DFT results

Compound & Space group & Case & Functional & Remark & Result & observed \\
\hline
ScRh$_2$Ni & P4/mmm & - & HSE & - & lowest Γ-point phonon frequency excluding acoustic modes (imaginary reported as negative) 158.1 cm^-1 & - \\
Na$_2$Li$_2$PtO$_4$ & C2/m & - & r²SCAN & - & cell volume per atom 11.2 A^3/atom & - \\
In$_2$Ga$_2$N$_3$As & Pm & - & GGA-PBEsol & - & cell volume per atom 15.7 A^3/atom & - \\
Pd$_2$CuIn & I4/mmm & - & GGA-PBEsol & - & cell volume per atom 14.9 A^3/atom & - \\
wurtzite BeO & P6$_3$mc & - & HSE06+BSE & - & electron–hole binding energy of the lowest direct excitonic state 0.692 eV; E$_{opt}$ (first bright exciton) 8.830 eV; real part of the complex refractive index at 589 nm with excitonic effects 1.809 & exciton binding energy 175 meV (wurtzite), refractive index 1.72 (hexagonal, at 589 nm) \\
Ta$_2$Se & P4/nmm & ε = +2.4% along [100], all other strain components zero & HSE06+D3(BJ) & - & lowest Γ-point phonon frequency excluding acoustic modes (imaginary reported as negative) 47.17 cm^-1 & - \\
MgHgZn2Te4 & R3m & - & optB88-vdW & - & electron effective mass m* 0.05 m_0 & - \\
Sr2ZnPBi & P21/m & - & PET-OMAD-S+D3(BJ) (machine-learned potential) & - & formation energy -0.83 eV atom⁻¹ & - \\
KIn$_3$Br$_4$ & Cmmm & - & DD-RSH-CAM & - & theoretical E$_g$ (direct) 2.408 eV & - \\
ZrNbCN & P4/mmm & - & PET-OMAD-S (machine-learned potential) & without LO-TO splitting & highest optical phonon frequency at Γ 573 cm^-1 & - \\
LaPb$_2$ & I4$_1$/amd & - & DFT-LDA & - & density of electronic states g(E) within roughly 0.2 eV on either side of the Fermi level 0.477 states/eV per atom & - \\
Sr$_2$TeBr$_2$ & R$\bar{3}$m & +2.25% [0001] uniaxial strain & HSE06+D3 & - & mean transverse strain ε$_{trans}$ -0.282 % & - \\
KAlSiO$_4$ & I$\bar{4}$ & (110) in-plane biaxial strain of +3.6% & MACE-MPA-0 (machine-learned potential) & - & energy relative to the unstrained structure 13.00 meV/atom; mean in-plane normal stress in the tension-positive convention 3.566 GPa & - \\
Sc5SbAs4 & Immm & - & r²SCAN & - & mass per unit volume 4.992 g cm⁻³; avg. NN distance r$_{NN}$ 2.739 Å; unit-cell edge length a 3.913 Å; lattice parameter b 5.577 Å; unit-cell edge length c 19.70 Å; average distance from the As site to its 6 nearest neighbors 2.762 Å & - \\
Sc$_2$ZrN$_3$ & P$\bar{3}$m1 & - & GGA-PBEsol & without LO-TO splitting & highest optical phonon frequency at Γ 575 cm^-1 & - \\
1T-HfS$_2$ & P$\bar{3}$m1 & +1.5% [11$\bar{2}$0] uniaxial strain & HSE06+D3(BJ) & - & theoretical E$_g$ (direct) 2.737 eV & - \\